Computed values

* chromium molybdenum carbide (CrMoC2) [R-3m], ε_biax = +1% in the (0001) plane: DFT-PBE length of lattice vector a 3.063 Å, unit-cell edge length c 14.34 Å, calculated density 7.352 g/cc, average nearest-neighbor distance 2.115 Å, shortest bond length from Mo to its first coordination sphere 2.176 Å, first-shell Mo bond distance (max.) 2.176 Å
* Ruddlesden–Popper Ru2Sr3O7 [I4/mmm]: DFT-PBE length of lattice vector a 3.970 Å, unit-cell edge length c 20.43 Å, calculated density 5.950 g/cc, average nearest-neighbor distance 2.136 Å; vs observed: a = 3.88, c = 20.68 Å